[LAK] HfOsP (P-62m) (remark: not checked against measurements; the lattice has imaginary phonons at 295 K in one or more functionals): specific Sharvin conductance, (0001) plane = 0.682 ×10¹⁵ S/m², specific Sharvin conductance, (10-10) plane = 0.296 ×10¹⁵ S/m², specific Sharvin conductance, (11-20) plane = 0.294 ×10¹⁵ S/m², specific Sharvin conductance, (10-11) plane = 0.594 ×10¹⁵ S/m², average Sharvin conductance per unit area over all plane orientations = 0.459 ×10¹⁵ S/m²
[DFT (PBEsol)] CdPt2Ca2 (Immm) (remark: not checked against measurements): specific Sharvin conductance, (111) plane = 0.568 ×10¹⁵ S/m², average Sharvin conductance per unit area over all plane orientations = 0.525 ×10¹⁵ S/m²